First-principles data

Crystal, Space group, Case, Functional, Remark, Configuration-coordinate difference ΔQ between the q = +3 and q = +2 equilibrium geometries [amu^½ Å], Largest shift in atomic position between the relaxed +3 and +2 charge states [Å]
IGZO, P2/m, "complex of Zn-site Al and an O-site vacancy (Al_Zn–V_O), cation-ordered cell, O site with 3 In + 1 Zn neighbours and average bond length 2.12 Å, M = 0 μB at charge +3, M = 1 μB at charge +2", DD-r2SCAN, one charge is never the lowest (negative U); the pair isn't bound at some charges, 3.67, 0.18